Computed values

Sr3Cu2Si4 [P-62m]
functional: r²SCAN+rVV10
ΔH_f: -0.5 eV atom⁻¹

BaGa2Se4 [Cccm], temperature: 300
functional: Boltzmann equation in r²SCAN
orientation-averaged phonon thermal conductivity at 300 K from r²SCAN Boltzmann transport calculations: 2.33 W/(m·K)
lowest directional κ_L at 300 K (r2SCAN): 1.37 W/(m·K)
r2SCAN anisotropy ratio (max/min) of the lattice thermal conductivity κ_L at 300 K: 2.9
mean phonon Γ/ω (r2SCAN, 300 K): 1.6 %
fractional contribution of intermode tunnelling to κ_ph at T = 300 K from the phonon Boltzmann equation in r2SCAN: 4 %